First-principles data

compound & space group & case & functional & result & experimental value \\
\hline
intermetallic Co2PdNi2 & R-3m, rhombohedral & biaxial ε∥ = +1%, (0001) plane & DFT (PBE) & DOS within ~0.2 eV of EF 1.246 states/eV per atom; spin polarisation near the Fermi level -74.59 %; maximum local spin moment 1.799 μB & - \\
Ta2CSi & R-3m, rhombohedral & - & PET-OMat-S (machine-learned potential) & lowest zone-centre optic mode frequency (negative when imaginary) 119.8 cm^-1 & - \\
In4SbAs3 & P3m1, trigonal & - & TPSS & cell volume per atom 30.9 Å^3/atom & - \\
B20 manganese monosilicide & - & - & DFT (r2SCAN) & DOS within ~0.2 eV of EF 0.394 states/eV per atom; spin polarisation near the Fermi level -4.40 %; maximum local spin moment 2.152 μB & ordered moment 0.4 μB (B20, for Mn, approximate, low-temperature helical phase) \\